* gas-phase reaction MoF5Cl → MoF5 + Cl: CCSD(T)//PBE0-D3(BJ) bond dissociation enthalpy at 298 K 188.2 kJ mol⁻¹